DFT results

compound & space group & system & method & result \\
\hline
Si2CGe & Pmm2 & +6.75% shear strain between [100] and [001] & DFT (PBE) & mean distance to the nearest neighbour 2.083 Å; shortest distance from C to its first shell of neighbours 1.965 Å; longest distance from C to its first shell of neighbours 2.106 Å \\
ZnGa2 & P4/mmm & on the lattice of CuGa2 & DFT-LDA & density of states within about 0.2 eV of the Fermi level 0.258 states/eV per atom; mean Fermi velocity 13.12 10⁵ m/s \\
Ca4Bi2O & I4/mmm & +3% uniaxial strain along [001] & DFT (PBEsol) & volume 26.3 Å³/atom \\
ordered Sc0.8Al0.1In0.1N & R-3m, rhombohedral & P = 12 GPa & DFT (PBE) & lattice constant a 3.135 Å; lattice constant c 76.09 Å; density 4.934 g/cm³; mean distance to the nearest neighbour 2.200 Å; shortest distance from Sc to its first shell of neighbours 2.192 Å; longest distance from Sc to its first shell of neighbours 2.222 Å \\